DFT results

We ran PBEsol on anatase-type TiO2 doped with 2 Ti-site Sc and 2 O-site F per 8 formula units (minimum-energy configuration among those examined, no residual stress, sp. gr. C2/m) (remark: not checked against measurements) and found that its lowest zone-center optical phonon (24-atom cell, no LO-TO splitting) is 55 cm-1 and its highest zone-center optical phonon (24-atom cell, no LO-TO splitting) is 812 cm-1.
We ran RPBE//rev-vdW-DF2 on the elementary step SiFI* + * → SiF* + I* on tetragonal WSi2(112) with Si termination (remark: the saddle is mainly another motion than the bond's breaking) and found that its activation barrier from the adsorbed reactant is 0.08 eV.
We ran r2SCAN on an In atom (bonded to 5 O; 3.73 Å from the defect) at interstitial H (charge -1; as a hydroxyl; nearest metals In at 2.6 Å, In at 2.7 Å, In at 2.8 Å, In at 2.8 Å and Zn at 3.1 Å) in amorphous indium gallium zinc oxide with an atomic ratio of In:Ga:Zn = 4:2:3 (remark: such values missed their lab check, which had only other elements; a learned potential made the glass; it may ionize in a larger cell; metals trap two of the electrons, and in HSE06 such forms are almost never as stable as charge +1; includes a lasting rearrangement of the glass) and found that its quadrupole coupling C_Q of ¹¹⁵In is -108 MHz and its field-gradient asymmetry η is 0.17.
We ran CCSD(T)//ωB97X-D3(BJ) on gaseous MoO2Br (name: bromodioxomolybdenum) (remark: not checked against measurements) and found that its vertical ionization energy is 9.35 eV, its adiabatic ionization energy is 9.15 eV and its vertical electron affinity is 2.11 eV.
We ran ωB97M-V//ωB97X-D3(BJ) on the gas-phase dissociation BiPh2⁻ → BiPh⁻ + Ph (remark: not checked against measurements) and found that its dissociation energy at 0 K is 2.38 eV.
We ran one-shot HSE06 on r²SCAN+rVV10 orbitals and geometries on a free-standing (011) slab of polar orthorhombic (Pca21) HfO2 with 8 cation layers (c-axis polarization, 2 H2O added to each side of the slab, in-plane cell area 37 Å²) (remark: not checked against measurements) and found that its energy of the crystal that it was cut from relative to the bulk monoclinic (P21/c) phase is 71.9 meV per cation.
We ran harmonic transition-state theory on RPBE//rev-vdW-DF2 on Al(Me-amd)Cl2(ads) → AlCl2(ads) + Me-amd(ads) on NiAl(110) (Al/Ni-terminated) (Me-amd: N,N'-dimethylacetamidinate) (remark: the reactant is unbound in this method, so this means little) and found that its log10 of the forward rate constant in s⁻¹ (200 °C) is 6.4, its log10 of the forward rate constant in s⁻¹ (300 °C) is 7.4 and its log10 of the forward rate constant in s⁻¹ (400 °C) is 8.1.
We ran r²SCAN+rVV10 on a full inhibitor layer of aniline (bound by aniline → C6H6N* + H*, opening a bond of the surface) on dimerized Si(100)-(2×1) slab bearing one NH2 per dimer along one side of the row and one H per dimer along the other (lateral cell area 1.18 nm², 2.5 molecules per square nanometre) (remark: this layer may not form) and found that its diameter of the widest opening once the most weakly held molecule is removed is 6.2 Å, its fraction of the surface covered by the molecules' van der Waals spheres is 0.68, its diameter of the widest opening is 4.8 Å and its mean height of the molecules' top atoms above the surface is 4.5 Å.